Calculated properties

When the gas-phase abstraction Ru(dmbd)(CO)3 + F → Ru(CH3C(CH2)C(CH2)CH2)(CO)3 + HF (dmbd: 2,3-dimethylbutadiene) is calculated with PW6B95-D3(BJ)//ωB97X-D3(BJ) (remark: the same calculation in ωB97M-V missed its lab check on transition metals' reaction enthalpies), the ΔH_rxn at 298 K is -176.1 kJ mol⁻¹.
We ran ωB97M-V//ωB97X-D3(BJ) on the gas-phase ligand exchange PtH(CH3)2Cp + AlH3 → PtH2(CH3)Cp + AlH2(CH3) (remark: not checked against measurements) and found that its ΔH_rxn at 298 K is -67.1 kJ mol⁻¹, its molar Gibbs energy change on reaction at 100 °C and a pressure of 1 bar is -75.0 kJ mol⁻¹, its molar Gibbs energy change on reaction at 200 °C and a pressure of 1 bar is -77.0 kJ mol⁻¹, its molar Gibbs energy change on reaction at 300 °C and a pressure of 1 bar is -79.0 kJ mol⁻¹ and its molar Gibbs energy change on reaction at 400 °C and a pressure of 1 bar is -81.1 kJ mol⁻¹.
We ran ωB97M-V//ωB97X-D3(BJ) on the homogeneous gas reaction TiI4 + GeH3 → TiI3 + GeH3I (abstraction route) (remark: this method missed its lab check on transition metals' reaction enthalpies) and found that its ΔH_rxn at 298 K is -86.0 kJ mol⁻¹, its molar Gibbs energy change on reaction at 100 °C and a pressure of 1 bar is -95.9 kJ mol⁻¹, its molar Gibbs energy change on reaction at 200 °C and a pressure of 1 bar is -99.2 kJ mol⁻¹, its molar Gibbs energy change on reaction at 300 °C and a pressure of 1 bar is -102.4 kJ mol⁻¹ and its molar Gibbs energy change on reaction at 400 °C and a pressure of 1 bar is -105.8 kJ mol⁻¹.
When the gas-phase reaction WOCl4 + CH3SH → WO(CH3S)Cl3 + HCl is calculated with ωB97M-V//ωB97X-D3(BJ) (remark: this method missed its lab check on transition metals' reaction enthalpies), the ΔH_rxn at 298 K is 12.5 kJ mol⁻¹, the molar Gibbs energy change on reaction at 100 °C and a pressure of 1 bar is 18.2 kJ mol⁻¹, the molar Gibbs energy change on reaction at 200 °C and a pressure of 1 bar is 20.0 kJ mol⁻¹, the molar Gibbs energy change on reaction at 300 °C and a pressure of 1 bar is 21.6 kJ mol⁻¹ and the molar Gibbs energy change on reaction at 400 °C and a pressure of 1 bar is 23.2 kJ mol⁻¹.
We ran CCSD(T)//ωB97X-D3(BJ) on the gas-phase ligand exchange MoO2Br2 + In(CH3)3 → MoO2(CH3)Br + In(CH3)2Br (remark: not checked against measurements) and found that its ΔH_rxn at 298 K is -47.1 kJ mol⁻¹.
When the gas-phase formation of TaH3I2 and AlH2I from TaH2I3 and AlH3 via ligand exchange is calculated with PBE0-D3(BJ)//ωB97X-D3(BJ) (remark: not checked against measurements), the ΔH_rxn at 298 K is 5.2 kJ mol⁻¹.
When the gas-phase oxidative addition WCp2 + Cl2 → WCp2Cl2 is calculated with ωB97M-V//ωB97X-D3(BJ) (remark: this method missed its lab check on transition metals' reaction enthalpies; strong spin-orbit coupling is left out), the ΔH_rxn at 298 K is -443.9 kJ mol⁻¹, the molar Gibbs energy change on reaction at 100 °C and a pressure of 1 bar is -379.0 kJ mol⁻¹, the molar Gibbs energy change on reaction at 200 °C and a pressure of 1 bar is -361.9 kJ mol⁻¹, the molar Gibbs energy change on reaction at 300 °C and a pressure of 1 bar is -344.9 kJ mol⁻¹ and the molar Gibbs energy change on reaction at 400 °C and a pressure of 1 bar is -328.1 kJ mol⁻¹.
When the gas-phase protolysis Ga(CH3)(NH2)2 + NH3 → Ga(NH2)3 + CH4 is calculated with r2SCAN-D4//ωB97X-D3(BJ), the ΔH_rxn at 298 K is -40.2 kJ mol⁻¹.
When the gas-phase ligand exchange PtH(MeCp)(CH3)2 + BH3 → PtH2(MeCp)(CH3) + BH2CH3 is calculated with ωB97M-V//ωB97X-D3(BJ) (remark: not checked against measurements), the ΔH_rxn at 298 K is -78.9 kJ mol⁻¹, the molar Gibbs energy change on reaction at 100 °C and a pressure of 1 bar is -85.6 kJ mol⁻¹, the molar Gibbs energy change on reaction at 200 °C and a pressure of 1 bar is -87.6 kJ mol⁻¹, the molar Gibbs energy change on reaction at 300 °C and a pressure of 1 bar is -89.6 kJ mol⁻¹ and the molar Gibbs energy change on reaction at 400 °C and a pressure of 1 bar is -91.7 kJ mol⁻¹.
We ran CCSD(T)//ωB97X-D3(BJ) on the gas-phase reaction Sn(NH2)2Cl2 + NH3 → Sn(NH2)3Cl + HCl and found that its ΔH_rxn at 298 K is 77.8 kJ mol⁻¹.
We ran PBE0-D3(BJ)//ωB97X-D3(BJ) on the gas-phase ligand exchange Ta((CH3)3CN)(N(CH3)2)3 + Al(CH3)2Cl → Ta((CH3)3CN)(N(CH3)2)2Cl + Al(N(CH3)2)(CH3)2 (remark: not checked against measurements) and found that its ΔH_rxn at 298 K is -18.8 kJ mol⁻¹.
We ran r2SCAN-D4//ωB97X-D3(BJ) on the gas-phase protolysis NiCp2 + CH3SH → Ni(CH3S)Cp + CpH (remark: the same calculation in ωB97M-V missed its lab check on transition metals' reaction enthalpies) and found that its ΔH_rxn at 298 K is 62.3 kJ mol⁻¹.
When the gas-phase reaction MoHF5 + H2 → MoH2F4 + HF is calculated with r2SCAN-D4//ωB97X-D3(BJ) (remark: the same calculation in ωB97M-V missed its lab check on transition metals' reaction enthalpies; a species has a lower, rearranged form), the ΔH_rxn at 298 K is 71.5 kJ mol⁻¹.
We ran ωB97M-V//ωB97X-D3(BJ) on the gas-phase reaction WO2(OH)Cl + H2O → WO2(OH)2 + HCl (remark: this method missed its lab check on transition metals' reaction enthalpies) and found that its ΔH_rxn at 298 K is 15.2 kJ mol⁻¹, its molar Gibbs energy change on reaction at 100 °C and a pressure of 1 bar is 18.9 kJ mol⁻¹, its molar Gibbs energy change on reaction at 200 °C and a pressure of 1 bar is 19.6 kJ mol⁻¹, its molar Gibbs energy change on reaction at 300 °C and a pressure of 1 bar is 20.2 kJ mol⁻¹ and its molar Gibbs energy change on reaction at 400 °C and a pressure of 1 bar is 20.7 kJ mol⁻¹.
We ran PBE0-D3(BJ)//ωB97X-D3(BJ) on the vapor-phase oxidative addition (OA) step RuCl2(CO)2 + CH4 → RuH(CH3)Cl2(CO)2 (remark: the same calculation in ωB97M-V missed its lab check on transition metals' reaction enthalpies; a species has a lower, rearranged form) and found that its ΔH_rxn at 298 K is 82.7 kJ mol⁻¹.
We ran r2SCAN-D4//ωB97X-D3(BJ) on the gas-phase ligand exchange ZrCl4 + In(CH3)3 → Zr(CH3)Cl3 + In(CH3)2Cl (remark: not checked against measurements) and found that its ΔH_rxn at 298 K is 21.0 kJ mol⁻¹.
We ran ωB97M-V//ωB97X-D3(BJ) on the gas-phase reaction SiH(CH3)3 + CH3CH2OH → Si(CH3)3(OCH2CH3) + H2 and found that its ΔH_rxn at 298 K is -99.3 kJ mol⁻¹, its molar Gibbs energy change on reaction at 100 °C and a pressure of 1 bar is -83.7 kJ mol⁻¹, its molar Gibbs energy change on reaction at 200 °C and a pressure of 1 bar is -79.2 kJ mol⁻¹, its molar Gibbs energy change on reaction at 300 °C and a pressure of 1 bar is -74.8 kJ mol⁻¹ and its molar Gibbs energy change on reaction at 400 °C and a pressure of 1 bar is -70.6 kJ mol⁻¹.
When the gas-phase ligand exchange PtH2(MeCp)(CH3) + AlH3 → PtH3(MeCp) + AlH2(CH3) is calculated with PBE0-D3(BJ)//ωB97X-D3(BJ) (remark: not checked against measurements), the ΔH_rxn at 298 K is -68.3 kJ mol⁻¹.
When the gas-phase protolysis NbBr5 + H2O2 → Nb(OOH)Br4 + HBr is calculated with ωB97M-V//ωB97X-D3(BJ) (remark: this method missed its lab check on transition metals' reaction enthalpies), the ΔH_rxn at 298 K is -32.3 kJ mol⁻¹, the molar Gibbs energy change on reaction at 100 °C and a pressure of 1 bar is -26.6 kJ mol⁻¹, the molar Gibbs energy change on reaction at 200 °C and a pressure of 1 bar is -25.5 kJ mol⁻¹, the molar Gibbs energy change on reaction at 300 °C and a pressure of 1 bar is -24.7 kJ mol⁻¹ and the molar Gibbs energy change on reaction at 400 °C and a pressure of 1 bar is -24.0 kJ mol⁻¹.
When the gas-phase oxidative addition NbHCp2 + SiH4 → NbH2(SiH3)Cp2 is calculated with r2SCAN-D4//ωB97X-D3(BJ) (remark: the same calculation in ωB97M-V missed its lab check on transition metals' reaction enthalpies), the ΔH_rxn at 298 K is -121.8 kJ mol⁻¹.
When the gas-phase insertion Ni(tmeda)Cl2 + SiF2 → Ni(SiClF2)(tmeda)Cl (tmeda: tetramethylethylenediamine) is calculated with PBE0-D3(BJ)//ωB97X-D3(BJ) (remark: the same calculation in ωB97M-V missed its lab check on transition metals' reaction enthalpies), the ΔH_rxn at 298 K is -139.4 kJ mol⁻¹.
We ran PW6B95-D3(BJ)//ωB97X-D3(BJ) on the reaction MoO2Br2 + CH3C(O)OH → MoO2(CH3C(O)O)Br + HBr in the gas phase (remark: the same calculation in ωB97M-V missed its lab check on transition metals' reaction enthalpies) and found that its ΔH_rxn at 298 K is 17.7 kJ mol⁻¹.
When the gas-phase protolysis TaH2Br3 + H2 → TaH3Br2 + HBr is calculated with PW6B95-D3(BJ)//ωB97X-D3(BJ) (remark: the same calculation in ωB97M-V missed its lab check on transition metals' reaction enthalpies), the ΔH_rxn at 298 K is 150.5 kJ mol⁻¹.
We ran r2SCAN-D4//ωB97X-D3(BJ) on the gas-phase ligand exchange Nb(CH3O)5 + AlCl3 → Nb(CH3O)4Cl + Al(CH3O)Cl2 (remark: not checked against measurements) and found that its ΔH_rxn at 298 K is -20.6 kJ mol⁻¹.